When TaCd<sub>8</sub>Zn<sub>7</sub>Si<sub>16</sub>P<sub>32</sub> (I-4) is calculated with r²SCANh (remark: the magnetic order is undecided), the maximum atomic magnetic moment μ<sub>max</sub> is 0.38 μB and the J<sub>s</sub> is 0.01 T.
We ran an optimally tuned hybrid (PBE-based, with a spin-orbit correction) on Ca<sub>3</sub>Zr<sub>2</sub>O<sub>7</sub> (Cmc2<sub>1</sub>) and found that its computed lowest direct band gap minus fundamental band gap from the optimally tuned hybrid is 0.11 eV.
When a (0 1 0) slab of Ni<sub>7</sub>PtSi<sub>8</sub> (P-1) (ISPIN = 1) is calculated with r²SCAN+rVV10, the surface energy is 2.14 J m⁻².
When interstitial B in Hf2BBi (P63/mmc) is calculated with r²SCAN, the binding energy for single-B insertion is -1.42 eV, the partial atomic volume of a single added B atom is 8.5 Å3 and the Δμ<sub>tot</sub> of the cell upon incorporation of a single B atom is 0.00 μB.